crystal	system	theory	remark	core-level Ge 3d5/2 binding energy (from the vacuum level of the adsorbate-free surface, calibrated to one measured line) [eV]	core-level Ge 3d5/2 binding-energy shift (relative to the substrate's own line) [eV]
Ge(100)-2×1 surface saturated with H–Ge–Ge–OH dimers, all oriented the same way within a row	surface Ge atom (bonded to H and 2 Ge, and to F of the adsorbate; 1.6 Å below the adsorbate-free surface's top heavy atom) beside reacted F2 (split into 2 × F (on Ge)), adsorption density 0.78 nm⁻²	HSE06 ΔSCF on r²SCAN+rVV10 geometries	a 3p hole stands in for the 3d one; other products may be lower	34.94	0.98